At the HSE06 on r2SCAN geometries level, a hydroxyl's H at interstitial H (charge -1; with two electrons trapped on metals) in amorphous indium gallium zinc oxide with an atomic ratio of In:Ga:Zn = 1:1:4 (remark: such values missed their lab check, which had only other elements; a learned potential made the glass; most sites may ionize in a larger cell; some sites aren't minima in HSE06; some sites include a lasting rearrangement of the glass; most sites are probably less stable than at charge +1) shows a size of the quadrupole coupling C_Q of ²H (mean over the 4 sites where its O is bonded to 1 In and 2 Zn) of 0.231 MHz and a size of the quadrupole coupling C_Q of ²H (mean over the 7 sites where its O is bonded to 3 Zn) of 0.223 MHz. At the HSE06 on r2SCAN geometries level, a hydroxyl's H at interstitial H (charge -1; with two electrons trapped on metals) in amorphous form of In₂O₃ (remark: such values missed their lab check, which had only other elements; a learned potential made the glass; most sites may ionize in a larger cell; some sites aren't minima in HSE06; most sites include a lasting rearrangement of the glass; most sites are probably less stable than at charge +1) shows a size of the quadrupole coupling C_Q of ²H (mean over 35 sites) of 0.237 MHz, a size of the quadrupole coupling C_Q of ²H (lowest of 35 sites) of 0.140 MHz, a size of the quadrupole coupling C_Q of ²H (highest of 35 sites) of 0.305 MHz, a scatter (1σ) of the size of the quadrupole coupling C_Q of ²H (over 35 sites) of 0.049 MHz, a size of the quadrupole coupling C_Q of ²H (mean over the 4 sites where its O is bonded to 2 In) of 0.269 MHz and a size of the quadrupole coupling C_Q of ²H (mean over the 30 sites where its O is bonded to 3 In) of 0.232 MHz. At the r²SCAN level, a hydroxyl's H at interstitial H (charge -1; with two electrons trapped on metals) in amorphous indium gallium zinc oxide with an atomic ratio of In:Ga:Zn = 4:2:3 (remark: such values missed their lab check, which had only other elements; a learned potential made the glass; most sites may ionize in a larger cell; some sites include a lasting rearrangement of the glass; most sites are probably less stable than at charge +1) shows a size of the quadrupole coupling C_Q of ²H (mean over the 6 sites where its O is bonded to 2 In and 1 Zn) of 0.242 MHz. At the LAK on r2SCAN geometries level, an H on metal at an O vacancy holding one H (charge -1; with two electrons trapped on metals) in amorphous indium gallium oxide with an atomic In:Ga ratio of 3:1 (remark: such values missed their lab check, which had only other elements; a learned potential made the glass; most sites may ionize in a larger cell; some sites aren't minima in HSE06; some sites include a lasting rearrangement of the glass; most sites are probably less stable than at charge +1) shows a size of the quadrupole coupling C_Q of ²H (mean over 18 sites) of 0.062 MHz, a size of the quadrupole coupling C_Q of ²H (lowest of 18 sites) of 0.027 MHz, a size of the quadrupole coupling C_Q of ²H (highest of 18 sites) of 0.099 MHz, a scatter (1σ) of the size of the quadrupole coupling C_Q of ²H (over 18 sites) of 0.020 MHz, a size of the quadrupole coupling C_Q of ²H (mean over the 5 sites where it's bonded to 2 In) of 0.063 MHz and a size of the quadrupole coupling C_Q of ²H (mean over the 3 sites where it's bonded to 3 In) of 0.029 MHz.